First-principles data

| Compound | Symmetry | Case | Method | Integrated spin density summed over all Ge sites [electrons] | Integrated spin density summed over all Ir sites [electrons] | Integrated spin density summed over all O sites [electrons] |
|---|---|---|---|---|---|---|
| rutile GeO2 | P42/mnm | Ir on Ge's site, charge +1, spin 1, about D2h symmetry | r2SCAN on HSE06 geometries | 0.00 | 1.07 | 0.93 |